Task: estimate the LAK result for hR24-WB3.
Answer: ΔHf -0.28 eV per atom

Q: What does DFT (r2SCAN) give for BeCd3S2Se2 in R3m, no. 160?
A: The ΔHf is -0.57 eV per atom.

Q: What does PET-OMat-S (machine-learned potential) give for PbHgSSe in P3m1, no. 156?
A: The ΔHf is -0.34 eV per atom.

Task: estimate the r2SCAN+SOC result for In2B4As3Sb3 in P3m1, no. 156.
Answer: ΔHf 0.20 eV per atom

Task: estimate the DFT (PBEsol) result for TaPtIn in F-43m, no. 216.
Answer: ΔHf -0.37 eV per atom

Q: What does hybrid DFT (HSE06) give for IrBiSe in P213, no. 198 (remark: doubtful: it includes the strain energy of another functional's geometry)?
A: The ΔHf is -0.43 eV per atom.

Task: estimate the MACE-MPA-0 (machine-learned potential) result for Nb2Se5 in C2/m, no. 12 (remark: doubtful: it relaxed to a cell whose proportions differ from the given one's by over 8%).
Answer: ΔHf -0.45 eV per atom

Task: estimate the SevenNet-0 (machine-learned potential) result for TiTaNbIr in F-43m, no. 216.
Answer: ΔHf -0.43 eV per atom

Q: What does PET-MAD-S 1.6 (machine-learned potential) give for Ge3SnS2Se2 in Cmmm, no. 65?
A: The ΔHf is -0.19 eV per atom.

Task: estimate the SCAN+rVV10 result for Ta2Si3Ge5 in R3m, no. 160 (remark: doubtful: it includes the strain energy of another functional's geometry).
Answer: ΔHf 0.53 eV per atom

Q: What does SOGGA give for Ba2H3Br in P-3m1, no. 164?
A: The ΔHf is -1.05 eV per atom.

Q: What does PET-OMat-S (machine-learned potential) give for monoclinic RbCN in Cc, no. 9?
A: The ΔHf is -0.35 eV per atom.
Experimentally, RbCN (Fm-3m) has a formation enthalpy of -117 kJ/mol (298.15 K).

Task: estimate the DFT (PBEsol) result for TiRhSn in P63/mmc, no. 194.
Answer: ΔHf -0.64 eV per atom

Q: What does DFT (PBEsol) give for Na2HOCl in P21/m?
A: The ΔHf is -1.56 eV per atom.

Q: What does optB88-vdW give for Na2LaBiS4 in P2/m, no. 10?
A: The ΔHf is -1.55 eV per atom.

Q: What does DFT (PBEsol) give for AlSc2In in Cmcm, no. 63?
A: The ΔHf is -0.45 eV per atom.